First-principles data

## ZrGeO₄ (zirconium germanate) (I4̄m2)
MS2 results
directional harmonic mean hole mass ⟨1/mh*⟩⁻¹: 4.740 mₑ